{"formula": "ZrO2 (Pca2₁) doped with Ti at 6.25% of the cation sublattice", "case": "(111) film with εxx = εyy = 0% in the film plane, one Zr30Ti2O64 SQS supercell, all polar units switched together via the tetragonal phase", "xc": "r2SCAN+rVV10", "remark": "this method missed its lab check; real films switch at far lower fields", "intrinsic coercive field from the maximum slope of the switching path, forward [MV/cm]": 9.0, "intrinsic coercive field from the maximum slope of the switching path, backward [MV/cm]": 9.5}
{"formula": "polar o-HfO2 co-doped with cation-site Sc (6.25%) and anion-site F (3.12%)", "case": "zero stress, single Hf30Sc2O62F2 SQS, homogeneous polarization switching via the tetragonal phase", "xc": "r2SCAN+rVV10", "remark": "this method missed its lab check; real films switch at far lower fields", "intrinsic coercive field from the maximum slope of the switching path, forward [MV/cm]": 19.7, "intrinsic coercive field from the maximum slope of the switching path, backward [MV/cm]": 18.0}
{"formula": "wurtzite-type Al0.67Sc0.33N with gadolinium substituted on 4.17% of the cation sites", "case": "zero external stress, single Al30Sc16Gd2N48 SQS cell, concerted ferroelectric switching via layered hexagonal geometry", "xc": "DFT-LDA", "remark": "the same calculation in r2SCAN+rVV10 missed its lab check; real films switch at far lower fields", "intrinsic coercive field from the maximum slope of the switching path, forward [MV/cm]": 8.8, "intrinsic coercive field from the maximum slope of the switching path, backward [MV/cm]": 9.5}
{"formula": "polar Pca2₁ HfO2 with cation-site fractions of 3.12% Lu and 3.12% Nb", "case": "zero stress, single Hf30LuNbO64 SQS, homogeneous polarization switching via the tetragonal phase", "xc": "GGA-PBEsol", "remark": "the same calculation in r2SCAN+rVV10 missed its lab check; real films switch at far lower fields", "intrinsic coercive field from the maximum slope of the switching path, forward [MV/cm]": 17.3, "intrinsic coercive field from the maximum slope of the switching path, backward [MV/cm]": 17.0}
{"formula": "polar Pca2₁ ZrO2 with cation-site fractions of 6.25% Ga and 6.25% Ta", "case": "stress-free, single Zr28Ga2Ta2O64 special quasirandom structure, collective polarization reversal through the Pbcm intermediate with oxygen crossing the cation planes", "xc": "GGA-PBEsol", "remark": "the same calculation in r2SCAN+rVV10 missed its lab check; real films switch at far lower fields", "intrinsic coercive field from the maximum slope of the switching path, forward [MV/cm]": 13.2, "intrinsic coercive field from the maximum slope of the switching path, backward [MV/cm]": 12.4}
{"formula": "polar o-ZrO2 with 3.12% of the cations replaced by Mg and 1.56% of the O sites left vacant as compensation", "case": "zero stress, single Zr31MgO63 SQS cell, homogeneous polarization switching with polar and spacer layers interchanged", "xc": "DFT-LDA", "remark": "the same calculation in r2SCAN+rVV10 missed its lab check; real films switch at far lower fields", "intrinsic coercive field from the maximum slope of the switching path, forward [MV/cm]": 9.2, "intrinsic coercive field from the maximum slope of the switching path, backward [MV/cm]": 7.1}
{"formula": "polar orthorhombic Hf0.75Zr0.25O2 (space group Pca2₁)", "case": "zero stress, single Hf24Zr8O64 SQS cell, homogeneous polarization switching with polar and spacer layers interchanged", "xc": "DFT-LDA", "remark": "the same calculation in r2SCAN+rVV10 missed its lab check; another path to the same state is lower; real films switch at far lower fields", "intrinsic coercive field from the maximum slope of the switching path, forward [MV/cm]": 22.2, "intrinsic coercive field from the maximum slope of the switching path, backward [MV/cm]": 22.2}
{"formula": "polar o-ZrO2 with 18.8% of the cations replaced by Sc and 4.69% of the O sites left vacant as compensation", "case": "stress-free, single Zr26Sc6O61 special quasirandom structure, collective polarization reversal through the Pbcm intermediate with oxygen crossing the cation planes", "xc": "r²SCAN", "remark": "the same calculation in r2SCAN+rVV10 missed its lab check; a more distorted form of the stress-free polar phase is lower; real films switch at far lower fields", "intrinsic coercive field from the maximum slope of the switching path, forward [MV/cm]": 16.5, "intrinsic coercive field from the maximum slope of the switching path, backward [MV/cm]": 16.2}
{"formula": "polar orthorhombic (Pca21) HfO2 with Ti on 6.25% of the cation sites", "case": "(111) film at +1% biaxial strain, one quasi-random Hf30Ti2O64 cell, uniform polarization reversal through the tetragonal structure", "xc": "DFT-LDA", "remark": "the same calculation in r2SCAN+rVV10 missed its lab check; the tetragonal structure is distorted; real films switch at far lower fields", "intrinsic coercive field from the maximum slope of the switching path, forward [MV/cm]": 15.1, "intrinsic coercive field from the maximum slope of the switching path, backward [MV/cm]": 20.4}
{"formula": "wurtzite AlN with Ca on 8.33% of the cation sites and Ge on 8.33% of the cation sites", "case": "stress-free, one quasi-random Al40Ca4Ge4N48 cell, uniform polarization reversal through the layered hexagonal structure", "xc": "r2SCAN+rVV10", "remark": "this method missed its lab check; real films switch at far lower fields", "intrinsic coercive field from the maximum slope of the switching path, forward [MV/cm]": 32.8, "intrinsic coercive field from the maximum slope of the switching path, backward [MV/cm]": 32.9}
{"formula": "Hf0.5Zr0.5O2 (polar orthorhombic, Pca2_1) co-doped with Gd on 3.12% and Sc on 3.12% of cation sites, with charge-compensating vacancies on 1.56% of the O sublattice", "case": "zero stress, single Hf15Zr15GdScO63 SQS, homogeneous polarization switching via the tetragonal phase", "xc": "DFT-LDA", "remark": "the same calculation in r2SCAN+rVV10 missed its lab check; real films switch at far lower fields", "intrinsic coercive field from the maximum slope of the switching path, forward [MV/cm]": 8.5, "intrinsic coercive field from the maximum slope of the switching path, backward [MV/cm]": 7.9}
{"formula": "HfO2 (Pca2₁) doped with Ti at 6.25% of the cation sublattice", "case": "zero stress, single Hf30Ti2O64 SQS, homogeneous polarization switching via the tetragonal phase", "xc": "r2SCAN+rVV10", "remark": "this method missed its lab check; real films switch at far lower fields", "intrinsic coercive field from the maximum slope of the switching path, forward [MV/cm]": 14.7, "intrinsic coercive field from the maximum slope of the switching path, backward [MV/cm]": 20.3}
{"formula": "polar orthorhombic (Pca21) Hf0.5Zr0.5O2 with Bi on 12.5% of the cation sites and compensating vacancies on 3.12% of the O sites", "case": "stress-free, one quasi-random Hf14Zr14Bi4O62 cell, uniform polarization reversal with the polar and spacer layers swapping roles", "xc": "DFT-LDA", "remark": "the same calculation in r2SCAN+rVV10 missed its lab check; real films switch at far lower fields", "intrinsic coercive field from the maximum slope of the switching path, forward [MV/cm]": 9.6, "intrinsic coercive field from the maximum slope of the switching path, backward [MV/cm]": 4.6}
{"formula": "polar o-HfO2 with 3.12% of the cations replaced by Ca and 1.56% of the O sites left vacant as compensation", "case": "(111) film, +2% biaxial strain, Hf31CaO63 SQS cell, homogeneous polarization switching via Pbcm with O crossing the cation planes", "xc": "GGA-PBEsol", "remark": "the same calculation in r2SCAN+rVV10 missed its lab check; real films switch at far lower fields", "intrinsic coercive field from the maximum slope of the switching path, forward [MV/cm]": 20.0, "intrinsic coercive field from the maximum slope of the switching path, backward [MV/cm]": 18.4}
{"formula": "ZrO2 (polar orthorhombic, Pca2_1) co-doped with Y on 3.12% and Ga on 3.12% of cation sites, with charge-compensating vacancies on 1.56% of the O sublattice", "case": "stress-free, single Zr30YGaO63 special quasirandom structure, collective polarization reversal through the Pbcm intermediate with oxygen crossing the cation planes", "xc": "DFT-LDA", "remark": "the same calculation in r2SCAN+rVV10 missed its lab check; real films switch at far lower fields", "intrinsic coercive field from the maximum slope of the switching path, forward [MV/cm]": 14.7, "intrinsic coercive field from the maximum slope of the switching path, backward [MV/cm]": 14.0}
{"formula": "ZrO2 (Pca2₁) doped with Ti at 9.38% of the cation sublattice", "case": "zero stress, single Zr29Ti3O64 SQS cell, homogeneous polarization switching with polar and spacer layers interchanged", "xc": "GGA-PBEsol", "remark": "the same calculation in r2SCAN+rVV10 missed its lab check; another path to the same state is lower; real films switch at far lower fields", "intrinsic coercive field from the maximum slope of the switching path, forward [MV/cm]": 11.8, "intrinsic coercive field from the maximum slope of the switching path, backward [MV/cm]": 11.8}
{"formula": "wurtzite ZnO", "case": "(0001) film at -2% biaxial strain, uniform polarization reversal through the layered hexagonal structure", "xc": "r2SCAN+rVV10", "remark": "this method missed its lab check; real films switch at far lower fields", "intrinsic coercive field from the maximum slope of the switching path, forward [MV/cm]": 41.3, "intrinsic coercive field from the maximum slope of the switching path, backward [MV/cm]": 41.3}
{"formula": "HfO2 (Pca2₁) doped with Zr at 25% of the cation sublattice", "case": "stress-free, single Hf24Zr8O64 special quasirandom structure, collective polarization reversal through the Pbcm intermediate with oxygen crossing the cation planes", "xc": "DFT-LDA", "remark": "the same calculation in r2SCAN+rVV10 missed its lab check; real films switch at far lower fields", "intrinsic coercive field from the maximum slope of the switching path, forward [MV/cm]": 17.2, "intrinsic coercive field from the maximum slope of the switching path, backward [MV/cm]": 17.3}
{"formula": "polar orthorhombic (Pca21) Hf0.5Zr0.5O2 with Y on 6.25% of the cation sites and compensating vacancies on 1.56% of the O sites", "case": "(111) film at -3% biaxial strain, one quasi-random Hf15Zr15Y2O63 cell, uniform polarization reversal with oxygen crossing the cation planes, through Pbcm", "xc": "DFT-LDA", "remark": "the same calculation in r2SCAN+rVV10 missed its lab check; real films switch at far lower fields", "intrinsic coercive field from the maximum slope of the switching path, forward [MV/cm]": 14.5, "intrinsic coercive field from the maximum slope of the switching path, backward [MV/cm]": 13.8}
{"formula": "Hf0.5Zr0.5O2 (polar orthorhombic, Pca2_1) co-doped with Al on 3.12% and Ga on 3.12% of cation sites, with charge-compensating vacancies on 1.56% of the O sublattice", "case": "stress-free, single Hf15Zr15AlGaO63 special quasirandom structure, collective polarization reversal through the Pbcm intermediate with oxygen crossing the cation planes", "xc": "r²SCAN", "remark": "the same calculation in r2SCAN+rVV10 missed its lab check; real films switch at far lower fields", "intrinsic coercive field from the maximum slope of the switching path, forward [MV/cm]": 16.8, "intrinsic coercive field from the maximum slope of the switching path, backward [MV/cm]": 15.1}
{"formula": "Hf0.5Zr0.5O2 (Pca2₁) doped with Ce at 6.25% of the cation sublattice", "case": "(001) film, +2% biaxial strain, Hf15Zr15Ce2O64 SQS cell, homogeneous polarization switching via Pbcm with O crossing the cation planes", "xc": "DFT-LDA", "remark": "the same calculation in r2SCAN+rVV10 missed its lab check; real films switch at far lower fields", "intrinsic coercive field from the maximum slope of the switching path, forward [MV/cm]": 14.6, "intrinsic coercive field from the maximum slope of the switching path, backward [MV/cm]": 14.7}
{"formula": "Hf0.5Zr0.5O2 (Pca2₁) doped with Ti at 6.25% of the cation sublattice", "case": "(111) film with εxx = εyy = 0% in the film plane, one Hf15Zr15Ti2O64 SQS supercell, homogeneous reversal, former spacer layers carrying the polarization afterwards and former polar layers acting as spacers", "xc": "GGA-PBEsol", "remark": "the same calculation in r2SCAN+rVV10 missed its lab check; another path to the same state is lower; real films switch at far lower fields", "intrinsic coercive field from the maximum slope of the switching path, forward [MV/cm]": 11.2, "intrinsic coercive field from the maximum slope of the switching path, backward [MV/cm]": 10.5}
{"formula": "HfO2 (Pca2₁) doped with Ce at 6.25% of the cation sublattice", "case": "(001) film, +2% biaxial strain, Hf30Ce2O64 SQS cell, homogeneous polarization switching via Pbcm with O crossing the cation planes", "xc": "GGA-PBEsol", "remark": "the same calculation in r2SCAN+rVV10 missed its lab check; real films switch at far lower fields", "intrinsic coercive field from the maximum slope of the switching path, forward [MV/cm]": 16.5, "intrinsic coercive field from the maximum slope of the switching path, backward [MV/cm]": 16.5}
{"formula": "HfO2 (polar orthorhombic, Pca2_1) co-doped with La on 6.25% and Y on 6.25% of cation sites, with charge-compensating vacancies on 3.12% of the O sublattice", "case": "stress-free, single Hf28La2Y2O62 special quasirandom structure, collective polarization reversal through the Pbcm intermediate with oxygen crossing the cation planes", "xc": "GGA-PBEsol", "remark": "the same calculation in r2SCAN+rVV10 missed its lab check; real films switch at far lower fields", "intrinsic coercive field from the maximum slope of the switching path, forward [MV/cm]": 26.6, "intrinsic coercive field from the maximum slope of the switching path, backward [MV/cm]": 17.7}
{"formula": "polar o-Hf0.5Zr0.5O2 co-doped with cation-site Ta (3.12%) and anion-site N (1.56%)", "case": "stress-free, single Zr16Hf15TaO63N special quasirandom structure, collective polarization reversal through the Pbcm intermediate with oxygen crossing the cation planes", "xc": "r2SCAN+rVV10", "remark": "this method missed its lab check; real films switch at far lower fields", "intrinsic coercive field from the maximum slope of the switching path, forward [MV/cm]": 16.0, "intrinsic coercive field from the maximum slope of the switching path, backward [MV/cm]": 15.7}
{"formula": "HfO2 (Pca2₁) doped with Te at 12.5% of the cation sublattice", "case": "stress-free, single Hf28Te4O64 special quasirandom structure, collective polarization reversal through the Pbcm intermediate with oxygen crossing the cation planes", "xc": "r²SCAN", "remark": "the same calculation in r2SCAN+rVV10 missed its lab check; real films switch at far lower fields", "intrinsic coercive field from the maximum slope of the switching path, forward [MV/cm]": 19.6, "intrinsic coercive field from the maximum slope of the switching path, backward [MV/cm]": 20.6}
{"formula": "polar orthorhombic (Pca21) HfO2 with Sn on 6.25% of the cation sites and uncompensated vacancies on 1.56% of the O sites", "case": "stress-free, one quasi-random Hf30Sn2O63 cell, uniform polarization reversal with the polar and spacer layers swapping roles", "xc": "r²SCAN", "remark": "the same calculation in r2SCAN+rVV10 missed its lab check; real films switch at far lower fields", "intrinsic coercive field from the maximum slope of the switching path, forward [MV/cm]": 15.2, "intrinsic coercive field from the maximum slope of the switching path, backward [MV/cm]": 16.3}
{"formula": "polar orthorhombic Pca2_1 phase of HfO2 with 12.5% of its cations replaced by Al plane by plane in adjacent planes normal to its a axis and 3.12% of its O sites vacant for charge compensation", "case": "Hf28Al4O62 simulation cell under stress-free conditions, homogeneous 180° switching with the roles of the ferroelectric and spacer layers reversed", "xc": "r2SCAN+rVV10", "remark": "this method missed its lab check; real films switch at far lower fields", "intrinsic coercive field from the maximum slope of the switching path, forward [MV/cm]": 10.1, "intrinsic coercive field from the maximum slope of the switching path, backward [MV/cm]": 7.4}
{"formula": "polar Pca2₁ phase of HfO2 with 6.25 cat.% Al and compensating vacancies on 1.56% of O sites, the Al filling adjacent cation planes perpendicular to b in turn", "case": "free of stress, Hf30Al2O63 per cell, coherent 180° polarization switching through the tetragonal (t) phase", "xc": "GGA-PBEsol", "remark": "the same calculation in r2SCAN+rVV10 missed its lab check; real films switch at far lower fields", "intrinsic coercive field from the maximum slope of the switching path, forward [MV/cm]": 11.1, "intrinsic coercive field from the maximum slope of the switching path, backward [MV/cm]": 7.2}
{"formula": "polar Pca2₁ HfO2 with cation-site fractions of 6.25% Gd and 6.25% Ta", "case": "stress-free, single Hf28Gd2Ta2O64 special quasirandom structure, collective polarization reversal through the Pbcm intermediate with oxygen crossing the cation planes", "xc": "r²SCAN", "remark": "the same calculation in r2SCAN+rVV10 missed its lab check; real films switch at far lower fields", "intrinsic coercive field from the maximum slope of the switching path, forward [MV/cm]": 18.7, "intrinsic coercive field from the maximum slope of the switching path, backward [MV/cm]": 18.5}
{"formula": "polar orthorhombic (Pca21) Hf0.5Zr0.5O2", "case": "(111) film at -1% biaxial strain, one quasi-random Hf16Zr16O64 cell, uniform polarization reversal with the polar and spacer layers swapping roles", "xc": "r²SCAN", "remark": "the same calculation in r2SCAN+rVV10 missed its lab check; real films switch at far lower fields", "intrinsic coercive field from the maximum slope of the switching path, forward [MV/cm]": 13.0, "intrinsic coercive field from the maximum slope of the switching path, backward [MV/cm]": 12.9}
{"formula": "wurtzite AlN with Hf on 12.5% of the cation sites and compensating vacancies on 4.17% of the cation sites", "case": "stress-free, one quasi-random Al40Hf6N48 cell, uniform polarization reversal through the layered hexagonal structure", "xc": "DFT-LDA", "remark": "the same calculation in r2SCAN+rVV10 missed its lab check; real films switch at far lower fields", "intrinsic coercive field from the maximum slope of the switching path, forward [MV/cm]": 16.0, "intrinsic coercive field from the maximum slope of the switching path, backward [MV/cm]": 15.9}